{"compound": "amorphous InGaZnO4", "system": "O atom (bonded to 1 In, 1 Ga and 2 Zn; 3.98 Å from the defect) at an O vacancy holding one H (charge +1; as H on metal; the missing O was bonded to 1 In, 2 Ga and 1 Zn; nearest metals Zn at 2.0 Å, Ga at 2.2 Å, In at 2.3 Å, Zn at 3.3 Å and Ga at 3.4 Å)", "method": "HSE06 on r2SCAN geometries", "remark": "such values missed their lab check; a learned potential made the glass; includes a lasting rearrangement of the glass; the sign means little, as η is near 1", "¹⁷O quadrupolar coupling constant C_Q [MHz]": 1.30}